Calculated properties

With ωB97X-D3(BJ), we obtain for gaseous Hf(NMe2)3(OAc)⁺ (doublet, cation of: (acetato)tris(dimethylamido)hafnium) a max Hirshfeld ρ_spin (one NMe2 ligand) of 0.92 and a Hirshfeld spin population on the acetato ligand of 0.00.